Q: What does DFT (LDA) give for Al2B4N3As3 in Amm2?
A: The electron effective mass m* is 0.39 m_e.

Q: What does DFT-PBEsol give for Cs1 O4 P1 Rb2 in No. 121?
A: The electron effective mass m* is 0.44 m_e.